Simulation summary

## CuFeBr2I2 (P1), +2% biaxial strain in the (001) plane
r2SCAN meta-GGA results
largest local spin magnetic moment μ_spin: 3.729 μ_B
energy difference ΔE with respect to the unstrained lattice: 0.651 meV per atom
mean in-plane stress σ_∥ (positive = tensile): 0.145 GPa

## rubidium chromium sulfide (RbCr5S8) (C2/m, no. 12), +1% biaxial strain in the (001) plane
GGA-PBEsol results
largest local spin magnetic moment μ_spin: 2.656 μ_B
energy difference ΔE with respect to the unstrained lattice: 1.496 meV per atom
mean in-plane stress σ_∥ (positive = tensile): 1.316 GPa

## KSmSe2 (R-3m)
HSE06 hybrid DFT results
largest local spin magnetic moment μ_spin: 5.222 μ_B

## barium cobalt fluoride (BaCoF6) (R-3m, no. 166)
LDA+U results
largest local spin magnetic moment μ_spin: 3.499 μ_B